First-principles data

Within PET-MAD-S 1.6 (machine-learned potential), YPdGeSi [Cmcm] (+0.5% biaxial strain in the (010) plane) is found to have a cell volume per atom of 18.6 Å³ per atom.
Within DFT (r2SCAN), Y2TiCu6 [P6/mmm] is found to have a DOS near EF (about ±0.2 eV) of 0.756 states/eV per atom.
MgNbFeAl [F-43m] (on the lattice of MgNbRuAl) was studied in DFT-LDA, where its magnetic moment per atom equals 0.00 Bohr magnetons per atom.
Ge2 Si1 [I4/mmm, no. 139] (initially I4/mmm) was studied in hybrid DFT (HSE06) (remark: doubtful: it includes the strain energy of another functional's geometry), where its ΔHf equals 0.53 eV/atom.
S1 Zr2 [P63/mmc, no. 194] (pressurized to 7.5 GPa) was studied in HSE12s, where its calculated E_gap equals 0.00 eV.
Within DFT (r2SCAN), Bi2 I1 S4 Y1 [C2/m, no. 12] (remark: doubtful: it relaxed to a cell whose proportions differ from the given one's by over 8%) is found to have a ΔHf of -1.08 eV/atom.
Within DFT (r2SCAN), Co3 Ge1 Nb3 Si2 [P-6, no. 174] is found to have a cell volume per atom of 13.6 Å³ per atom.
cobalt digermanide (CoGe2) [I4/mmm, no. 139] was studied in WC, where its DOS near EF (about ±0.2 eV) equals 0.622 states/eV per atom, its mean Fermi speed equals 4.682 10⁵ m/s and its relative energy E_rel (reference: I4/mcm structure) equals 326.6 meV/atom.